Computed values

| Crystal | Space group | System | Method | Remark | Result |
|---|---|---|---|---|---|
| SnGeO4 | I-4m2, tetragonal | superlattice with 1/1 periodicity | DFT (PBEsol) | - | volume 12.2 Å³ per atom |
| VSe2H | - | 2D form, bilayer, 0° twist, Se atop V | DFT (LDA) | - | electron affinity 4.63 eV |
| CsRbH2Te2 | Pm, monoclinic | superlattice with 1/1 periodicity | hybrid DFT (HSE06) | - | formation energy -0.61 eV per atom |
| NbPd | P4/nmm, tetragonal | - | PET-MAD-S 1.6 (machine-learned potential) | - | volume 16.6 Å³ per atom |
| LiTaFeSn | F-43m | - | DFT (PBEsol) | - | electron effective mass 0.48 electron masses |
| SrCaAu2Zn2 | P21/c, monoclinic | superlattice with 2/2 periodicity | DFT (PBEsol) | - | volume 21.7 Å³ per atom |
| La4GeSi3 | Pmm2, orthorhombic | - | hybrid DFT (HSE06) | - | theoretical band gap 0.00 eV |
| Co2AlSi2 | P-3m1 | - | hybrid DFT (HSE06) | doubtful: it includes the strain energy of another functional's geometry | formation energy -0.35 eV per atom |
| Hf2Ti2Fe3Ir | P4mm, tetragonal | superlattice with 2/2 periodicity | DFT (PBEsol) | - | volume 14.2 Å³ per atom |
| ZrTiS2 | Pmma, orthorhombic | superlattice with 1/1 periodicity | DFT (PBEsol) | - | density of states within about 0.4 eV of the Fermi level 0.484 states/eV per atom |
| SrAlBi2 | P4/mmm, tetragonal | - | PET-MAD-S 1.6 (machine-learned potential) | - | shear modulus (Hill average) 15.62 GPa; Young's modulus (Hill average) 41.52 GPa; elastic constant C11 54.45 GPa; elastic constant C12 40.84 GPa; elastic constant C13 28.57 GPa; elastic constant C33 59.76 GPa |
| In2Se2TeS | C2/m | 2 + 2 superlattice | PET-MAD-S 1.6 (machine-learned potential) | - | shear modulus (Hill average) 16.40 GPa; Young's modulus (Hill average) 41.97 GPa; Poisson's ratio (Hill average) 0.280; longitudinal speed of sound in a polycrystal 3.084 km/s; transverse speed of sound in a polycrystal 1.705 km/s; elastic Debye temperature 188.9 K |